Calculated properties

HISS predicts that a Tl substitutional on Ga (Tl$_{Ga}$) (site 2 of 5) in intermetallic ZnIn$_4$Ga$_5$ in P1 (sublattice concentration 1/15) has a near-Fermi-level density of states (DOS, window half-width ≈ 0.4 eV) of 0.329 states/eV per atom.

GFN1-xTB (tight binding) gives Ge5Si2C in Pm a near-Fermi-level density of states (DOS, window half-width ≈ 0.4 eV) of 0.201 states/eV per atom.

DFT-r2SCAN gives a neutral Si vacancy (V$_{Si}$) in strontium aluminum silicide (SrAl$_3$Si) in I4mm (45-atom supercell) a near-Fermi-level density of states (DOS, window half-width ≈ 0.4 eV) of 0.327 states/eV per atom.

BEEF-vdW gives Y substituting for La (next to 4 Ag and 8 Si) in La2AgSi3 in Fmmm (1 in 8) a near-Fermi-level density of states (DOS, window half-width ≈ 0.4 eV) of 0.421 states/eV per atom.

HSE12s predicts that a neutral Cu vacancy (site 2 of 7) in Cu14ZnGe in Amm2 (48-atom cell) has a near-Fermi-level density of states (DOS, window half-width ≈ 0.4 eV) of 0.230 states/eV per atom.

OFR2 gives ScTaRuFe in F-43m (remark: doubtful) a near-Fermi-level density of states (DOS, window half-width ≈ 0.4 eV) of 0.362 states/eV per atom.

HSE12s predicts that V$_4$In$_2$CN in P-3m1 (remark: doubtful: the cells may differ in a second way, such as a distortion that only some of them made, so their differences needn't come from the stated change) has a near-Fermi-level density of states (DOS, window half-width ≈ 0.4 eV) of 0.414 states/eV per atom.

DFT-r2SCAN gives a neutral Pd vacancy (V$_{Pd}$) (4-fold site) in palladium sulfide (Pd$_5$S$_2$) in P-1 (28-atom supercell) a near-Fermi-level density of states (DOS, window half-width ≈ 0.4 eV) of 0.567 states/eV per atom.

HSE03 gives intermetallic V$_2$Ru in P-3m1 (remark: doubtful: the average over energy may be far from the value at the Fermi level itself, and can even change the other way) a near-Fermi-level density of states (DOS, window half-width ≈ 0.4 eV) of 0.463 states/eV per atom.

r²SCAN+rVV10 gives intermetallic Cu$_5$Al$_{11}$ in P4mm a near-Fermi-level density of states (DOS, window half-width ≈ 0.4 eV) of 0.327 states/eV per atom.

DFT-r2SCAN gives a Ga substitutional on Al (Ga$_{Al}$) in intermetallic Zr$_5$AlPb$_2$ in C2/c (sublattice concentration 1/4) a near-Fermi-level density of states (DOS, window half-width ≈ 0.4 eV) of 0.877 states/eV per atom.

v2-sregTM gives LaSc2In3 in P4/mmm a near-Fermi-level density of states (DOS, window half-width ≈ 0.4 eV) of 0.712 states/eV per atom.